{"compound": "CsRbK2Br4", "space_group": "P2/m", "system": "on the lattice of CsRbK2Cl4", "method": "HSE06 hybrid DFT", "remark": "without LO-TO splitting", "highest Γ-point phonon frequency [cm-1]": 152}
{"compound": "CrB-type NiB", "system": "-4.5% strain along the [010] axis, no transverse cell relaxation", "method": "HSE06 hybrid DFT", "remark": "without LO-TO splitting", "highest Γ-point phonon frequency [cm-1]": 839}
{"compound": "VAu", "space_group": "P4/nmm", "system": "at 16 GPa", "method": "MACE-MPA-0 (machine-learned potential)", "remark": "doubtful: it relaxed to a cell whose proportions differ from the given one's by over 8%; without LO-TO splitting", "highest Γ-point phonon frequency [cm-1]": 217}
{"compound": "Mn₂AlB₂ MAB phase", "method": "DFT (PBEsol)", "remark": "without LO-TO splitting", "highest Γ-point phonon frequency [cm-1]": 924}